Simulation summary

compound & system & method & remark & ETS relative to the separated reactants [eV] & activation barrier from the adsorbed state [eV] \\
\hline
a-SiO₂ with an OH site density of 4.1 sites/nm² & reaction [C4H12NSi]* + Ru(PhEt)(Et-chd) → [C4H12NSi]Ru(PhEt)* + Et-chd (Ru(PhEt)(Et-chd) = (1-ethyl-1,4-cyclohexadiene)(ethylbenzene)ruthenium) at a full inhibitor layer of bis(dimethylamino)dimethylsilane (bound by SiMe2(NMe2)2 + H* → SiC4H12N* + C2H7N; 2.1 per nm²), less one molecule per cell,, 1.45 nm² periodic slab model & r2SCAN+rVV10 & not checked against measurements; a spectator ligand has slipped on or left its metal; from a constrained structure, not a true saddle; one patch of a glass that a learned potential made; the reference layer relaxed to a lower form; the slab has a lower form; the true top may be higher & 2.54 & 3.58 \\